DFT results

harmonic transition-state theory on RPBE//rev-vdW-DF2 gives cyclo[C(CH(CH₃)₂)CH₂CH₂C(CH₃)CHCH]* → cyclo[C(CH(CH₃)₂)CHCH₂C(CH₃)CHCH]* + H* on Ru(10-11) a log10 k_f(200 °C) in s⁻¹ of 13.0, a log10 k_f(300 °C) in s⁻¹ of 13.0, a log10 k_f(400 °C) in s⁻¹ of 13.0, a log10 of the backward rate constant in site⁻¹ s⁻¹ at 300 °C and unit coverages of 7.5 and a log10 of the reactive uptake coefficient per gas-surface collision at T = 300 °C of -1.3.
harmonic transition-state theory on RPBE//rev-vdW-DF2 gives CH₃CH₂CH₂* → CH₃CHCH₂* + H* on Mo(111) a log10 k_f(200 °C) in s⁻¹ of 9.3, a log10 k_f(300 °C) in s⁻¹ of 10.0, a log10 k_f(400 °C) in s⁻¹ of 10.4 and a log10 of the backward rate constant in site⁻¹ s⁻¹ at 300 °C and unit coverages of 7.7.